DFT results

Crystal & Symmetry & Case & Method & Result \\
\hline
Zn$_{2}$ZrO$_{4}$ & Fd$\bar{3}$m & - & HSE06 & theoretical bandgap energy 4.61 eV \\
LaYO$_{3}$ & P2$_{1}$/m & - & B3LYP & theoretical min. direct gap 4.670 eV \\
CsAgMgTe2 & I-4m2 & +3% uniaxial strain along [100] & r²SCAN & lattice parameter c 15.82 Å; crystallographic density D$_{x}$ 5.004 g/cm3; average nearest-neighbor distance ⟨d$_{NN}$⟩ 3.090 Å; distance from tellurium to the closest atom in its first coordination shell 2.856 Å; d$_{max}$ from Te to its first coordination shell 2.887 Å; mean transverse normal strain -0.647 % \\
V$_{4}$AgCuC$_{2}$ & P$\bar{6}$m2 & - & r²SCAN & density of states N(E) averaged over approximately E$_{F}$ ± 0.2 eV 0.707 states/eV per atom \\